{"formula": "borophosphosilicate glass with three B and two P to 14 Si (modelled as Si28B6P4O75)", "case": "one H2O molecule, at one cell's lowest site, centred 2.32 Å from the nearest atom of the undisturbed glass, closest contact H to O 1.54 Å", "xc": "rev-vdW-DF2 on r²SCAN+rVV10 geometries", "remark": "not checked against measurements; the glass is a bond-switching model", "solution energy (from the free gas, negative if bound) [eV]": -0.95}
{"formula": "Si", "case": "K diffusing interstitially, path: the lowest for long-range travel, charge +1", "xc": "r2SCAN meta-GGA", "migration barrier [eV]": 1.46}